Simulation summary

| Compound | Symmetry | Method | Result |
|---|---|---|---|
| CrCuBaSe3 | P2_1/m, #11 | r2SCAN | mean on site force constant (Ba) 67 N/m; mean on site force constant (Cu) 60 N/m; mean on site force constant (Cr) 134 N/m; mean on site force constant (Se) 105 N/m |
| Bi2PbS4 | Pnma, #62 | r2SCAN+rVV10 | mean on site force constant (Pb) 48 N/m; mean on site force constant (Bi) 89 N/m; mean on site force constant (S) 76 N/m |
| zircon-type HoAsO4 | - | r2SCAN | mean on site force constant (Ho) 242 N/m; mean on site force constant (As) 809 N/m; mean on site force constant (O) 274 N/m |
| Cs3BP2 | C2/c | r2SCAN+rVV10 | mean on site force constant (Cs) 28 N/m; mean on site force constant (B) 291 N/m; mean on site force constant (P) 161 N/m |
| W2BaTeO9 | P2_1, #4 | r2SCAN | mean on site force constant (Ba) 70 N/m; mean on site force constant (W) 796 N/m; mean on site force constant (Te) 410 N/m; mean on site force constant (O) 257 N/m |
| CdO2H2 | P-3m1, #164 | r2SCAN+rVV10 | mean on site force constant (Cd) 148 N/m; mean on site force constant (O) 357 N/m; mean on site force constant (H) 279 N/m |
| Rh2CaSr7O12 | R32, #155 | r2SCAN | mean on site force constant (Sr) 119 N/m; mean on site force constant (Ca) 159 N/m; mean on site force constant (Rh) 506 N/m; mean on site force constant (O) 139 N/m |
| BaSr2CuF8 | P-1 | r2SCAN | mean on site force constant (Ba) 136 N/m; mean on site force constant (Sr) 126 N/m; mean on site force constant (Cu) 242 N/m; mean on site force constant (F) 83 N/m |
| delafossite GaCuO2 | - | r2SCAN | mean on site force constant (Cu) 169 N/m; mean on site force constant (Ga) 283 N/m; mean on site force constant (O) 253 N/m |
| C4H4CoN2O6V2 | C2/c | r2SCAN+rVV10 | mean on site force constant (Co) 182 N/m; mean on site force constant (V) 680 N/m; mean on site force constant (C) 827 N/m; mean on site force constant (O) 253 N/m; mean on site force constant (N) 629 N/m; mean on site force constant (H) 233 N/m |
| Ni9ZnO10 | P-1, #2 | r2SCAN+U | mean on site force constant (Zn) 147 N/m; mean on site force constant (Ni) 203 N/m; mean on site force constant (O) 169 N/m |
| CaAl2Se4 | Cccm | r2SCAN+rVV10 | mean on site force constant (Ca) 43 N/m; mean on site force constant (Al) 177 N/m; mean on site force constant (Se) 127 N/m |
| NbCa2N3 | Cmc2_1, #36 | r2SCAN | mean on site force constant (Ca) 138 N/m; mean on site force constant (Nb) 549 N/m; mean on site force constant (N) 221 N/m |
| PO2F | P2_12_12_1, #19 | r2SCAN+rVV10 | mean on site force constant (P) 1071 N/m; mean on site force constant (O) 431 N/m; mean on site force constant (F) 276 N/m |
| low-temperature monoclinic BiBaO3 | P2_1/c, #14 | r2SCAN | mean on site force constant (Ba) 83 N/m; mean on site force constant (Bi) 298 N/m; mean on site force constant (O) 102 N/m |
| Bi4O9B2 | P2_1/c, #14 | r2SCAN | mean on site force constant (Bi) 187 N/m; mean on site force constant (B) 590 N/m; mean on site force constant (O) 235 N/m |